amorphous HfO₂ bearing 6.7 OH groups per square nanometer, intact adsorbed MeSH, surface concentration Γ = 0.84 nm⁻² by r2SCAN on r2SCAN+rVV10 geometries (remark: one small patch, and a learned potential made the glass) → vacuum level with the adsorbate relative to that of the adsorbate-free surface -0.11 eV
clean α-Al₂O₃(0001), reacted TiI4 (split into I3Ti (on Al and O) and I (on Al)), surface concentration Γ = 0.73 nm⁻² by r2SCAN on r2SCAN+rVV10 geometries (remark: other products may be lower) → vacuum level with the adsorbate relative to that of the adsorbate-free surface 0.55 eV